With DFT-LDA, we obtain for YGaAl$_{2}$O$_{6}$ (space group No. 155) an electron effective mass of 0.37 m_e. Calculations on Ba2TiSnO6 (space group Fm-3m) with RPBE yield an electron effective mass of 0.47 m_e.